According to r2SCAN + T-matrix and Boltzmann transport, interstitial Al in wurtzite ZnO (P63mc) (charge +3, no free-carrier scattering, 1e20 defects/cm³, 300 K, relaxation-time approximation) (remark: this method missed its lab check on dopants that give free carriers; the defect's scattering is probably a little low; rough, as an atom is too loosely held to be harmonic; its structure depends on the supercell's size) has a vibrational frequency below which modes carry 50% of the phonon heat flux of 2.0 THz and a mean free path below which phonons carry 50% of the heat of 34 nm.